{"compound": "reaction [Cr(H₃SiO₄)(H₂O)₅]²⁺ ⇌ [Cr(H₃SiO₄)(OH)(H₂O)₄]⁺ + H⁺ in aqueous solution", "system": "ligand, in any protonation state: silicate", "method": "r2SCAN-D4/SMD//B3LYP-D4 with no outer waters and a literature proton hydration energy", "remark": "the same calculation in ωB97M-V/SMD missed its lab check; the method's mean absolute error on like measurements is 4.0 log units", "pKa at 25 °C": -1.1}
{"compound": "the aqueous equilibrium [Ru(C10H13N2O8)(H2O)] ⇌ [Ru(C10H12N2O8)(H2O)]⁻ + H⁺", "system": "ligand, in any protonation state: ethylenediaminetetraacetate", "method": "PBE0-D3(BJ)/SMD//B3LYP-D4 with 12 explicit outer waters", "remark": "the same calculation in ωB97M-V/SMD missed its lab check; the method's mean absolute error on like measurements is 2.2 log units; a structure keeps a stray imaginary mode", "pKa at 25 °C": -0.5}
{"compound": "Bi(C₂H₅O₇P₂)(H₂O)₄(aq) + H₂O = Bi(C₂H₅O₇P₂)(OH)(H₂O)₄⁻ + H⁺", "system": "ligand, in any protonation state: 1-hydroxyethane-1,1-diphosphonate", "method": "ωB97M-V/SMD//B3LYP-D4 with 12 explicit outer waters", "remark": "this method missed its lab check; the method's mean absolute error on like measurements is 1.6 log units", "pKa at 25 °C": 4.6, "standard Gibbs energy of reaction at 25 °C [kJ/mol]": 26.1}
{"compound": "the aqueous equilibrium [Ru(HSO4)(H2O)5]⁺ ⇌ [Ru(SO4)(H2O)5] + H⁺", "system": "ligand, in any protonation state: sulfate", "method": "PBE0-D3(BJ)/SMD//B3LYP-D4 with no outer waters and a literature proton hydration energy", "remark": "the same calculation in ωB97M-V/SMD missed its lab check; the method's mean absolute error on like measurements is 4.1 log units; a structure keeps a stray imaginary mode", "pKa at 25 °C": -2.2}
{"compound": "the aqueous equilibrium [Co(C10H12N2O8)(H2O)]²⁻ ⇌ [Co(C10H12N2O8)(OH)]³⁻ + H⁺", "system": "ligand, in any protonation state: ethylenediaminetetraacetate", "method": "ωB97M-V/C-PCM//B3LYP-D4 with no outer waters and a literature proton hydration energy", "remark": "the same calculation in ωB97M-V/SMD missed its lab check", "pKa at 25 °C": 20.6}
{"compound": "the aqueous equilibrium [VO(NH3)(H2O)4]²⁺ ⇌ [VO(NH3)(OH)(H2O)3]⁺ + H⁺", "method": "ωB97M-V/C-PCM//B3LYP-D4 with no outer waters and a literature proton hydration energy", "remark": "the same calculation in ωB97M-V/SMD missed its lab check", "pKa at 25 °C": -4.1}
{"compound": "dissociation of aqueous [Pt(C₂O₄)(H₂O)₂] into H⁺ and [Pt(C₂O₄)(OH)(H₂O)]⁻", "system": "ligand, in any protonation state: oxalate", "method": "ωB97M-V/C-PCM//B3LYP-D4 with no outer waters and a literature proton hydration energy", "remark": "the same calculation in ωB97M-V/SMD missed its lab check", "pKa at 25 °C": 1.5}
{"compound": "dissociation of aqueous [Ge(C₂O₄)₂(H₂O)₂] into H⁺ and [Ge(C₂O₄)₂(OH)(H₂O)]⁻", "system": "ligand, in any protonation state: oxalate", "method": "ωB97M-V/SMD//B3LYP-D4 with no outer waters and a literature proton hydration energy", "remark": "this method missed its lab check; the method's mean absolute error on like measurements is 4.1 log units", "pKa at 25 °C": -10.3, "standard Gibbs energy of reaction at 25 °C [kJ/mol]": -58.6}
{"compound": "reaction [Pb(C₅H₇O₂)(H₂O)₃]⁺ ⇌ [Pb(C₅H₇O₂)(OH)] + 2 H₂O + H⁺ in aqueous solution", "system": "ligand, in any protonation state: acetylacetonate", "method": "PBE0-D3(BJ)/SMD//B3LYP-D4 with 12 explicit outer waters", "remark": "the same calculation in ωB97M-V/SMD missed its lab check; the method's mean absolute error on like measurements is 2.2 log units", "pKa at 25 °C": 7.4}
{"compound": "dissociation of aqueous [As(C₂H₃O₂)(OH)₂] into H⁺ and [AsO(C₂H₃O₂)(OH)]⁻", "system": "ligand, in any protonation state: acetate", "method": "r2SCAN-D4/SMD//B3LYP-D4 with 12 explicit outer waters", "remark": "the same calculation in ωB97M-V/SMD missed its lab check; the method's mean absolute error on like measurements is 2.6 log units", "pKa at 25 °C": 6.5}
{"compound": "aqueous equilibrium [Ca(C₂H₅O₇P₂)(H₂O)₆]⁻ ⇌ [Ca(C₂H₄O₇P₂)(H₂O)₅]²⁻ + H₂O + H⁺", "system": "ligand, in any protonation state: 1-hydroxyethane-1,1-diphosphonate", "method": "PBE0-D3(BJ)/SMD//B3LYP-D4 with no outer waters and a literature proton hydration energy", "remark": "the same calculation in ωB97M-V/SMD missed its lab check; the method's mean absolute error on like measurements is 4.1 log units", "pKa at 25 °C": 11.7}
{"compound": "loss of H⁺ and H₂O from [Sn(C₂H₇O₇P₂)(H₂O)₄]⁺ to give [Sn(C₂H₆O₇P₂)(H₂O)₃] in water", "system": "ligand, in any protonation state: 1-hydroxyethane-1,1-diphosphonate", "method": "PBE0-D3(BJ)/SMD//B3LYP-D4 with no outer waters and a literature proton hydration energy", "remark": "the same calculation in ωB97M-V/SMD missed its lab check; the method's mean absolute error on like measurements is 4.1 log units", "pKa at 25 °C": -2.8}